Calculated properties

Calculations on MgCdHF3 in No. 63 (pressurized to 12 GPa) with GW (G0W0@PBE) yield a theoretical energy gap of 7.83 eV.

Calculations on beta-quartz SiO2 (under +3.6% shear between [0001] and [11-20]) with HSE06@PBE yield a theoretical energy gap of 7.41 eV. Experimentally, unstrained SiO2 (α-quartz, P3121) has a band gap of 8.9 eV.